{"compound": "cubic TiHf3N4", "space_group": "Pm-3m, no. 221", "method": "PET-OMAD-S (machine-learned potential)", "bulk modulus B [GPa]": 248}
{"compound": "stishovite (SiO2)", "space_group": "P4_2/mnm, no. 136", "method": "AM05", "m_h* (harmonic average over directions) [mₑ]": 1.216}
{"compound": "tetragonal Ga3InP4", "space_group": "P-4m2, no. 115", "method": "PET-OMat-S (machine-learned potential)", "mean phonon thermal conductivity κ_ph at a temperature of 300 K [W/m-K]": 41.98, "phonon thermal conductivity κ_ph in the plane normal to c at room temperature [W/m-K]": 46.58, "lattice contribution to the c-axis thermal conductivity at room temperature [W/m-K]": 32.80, "isotropic average of the lattice thermal conductivity tensor at room temperature in the absence of isotopic disorder [W/m-K]": 43.67}
{"compound": "SnSi3", "space_group": "P-4m2", "system": "-2.4% uniaxial strain along [100], other dimensions held", "method": "HSE06", "computed electronic band gap [eV]": 0.53}
{"compound": "hexagonal SiGe", "space_group": "P-6m2, no. 187", "system": "-3.6% biaxial strain in the (10-10) plane", "method": "GFN1-xTB (tight binding)", "total energy per atom referenced to zero strain [meV per atom]": 28.66, "mean biaxial stress (tension positive) [GPa]": -5.512}
{"compound": "hexagonal SnKP", "space_group": "P6_3/mmc, no. 194", "system": "on the lattice of KZnP", "method": "HSE06", "computed electronic band gap [eV]": 0.00}
{"compound": "zinc-blende AlP", "space_group": "F-43m", "method": "PBEsol", "G_H [GPa]": 46.01, "Young's modulus (Voigt–Reuss–Hill average) [GPa]": 117.3, "elastic stiffness constant C11 [GPa]": 127.9, "elastic stiffness constant C12 [GPa]": 66.09, "elastic stiffness constant C44 [GPa]": 60.05}
{"compound": "cubic BaF2", "space_group": "Fm-3m, no. 225", "system": "+3% uniaxial strain along [110], other dimensions held", "method": "MS2", "computed electronic band gap [eV]": 7.04, "experiment": "unstrained BaF2 (Fm-3m): band gap = 10.5 eV"}
{"compound": "NaCl-type ScSb", "method": "PBEsol", "elastic stiffness constant C44 [GPa]": 22.88, "Poisson's ratio from the Hill-averaged bulk and shear moduli": 0.280, "isotropic aggregate V_P [km/s]": 4.639, "v_t (polycrystal) [km/s]": 2.564, "θ_D from elastic constants [K]": 292.9}
{"compound": "tetragonal PbCdS2", "space_group": "P-4m2, no. 115", "method": "MS2", "computed electronic band gap [eV]": 1.34}
{"compound": "tetragonal AlGa2P3", "space_group": "I-4m2, no. 119", "method": "PBEsol", "remark": "doubtful", "CBM effective mass [mₑ]": 0.35}
{"compound": "RbI", "space_group": "Fm-3m", "system": "on the lattice of KI", "method": "GW (G0W0 from PBE)", "computed E_g (direct) [eV]": 6.350, "experiment": "unstrained RbI (rocksalt, Fm-3m): band gap = 6.0 eV (80 K, direct, Γ15(3/2)-Γ1 interband threshold, optical absorption)"}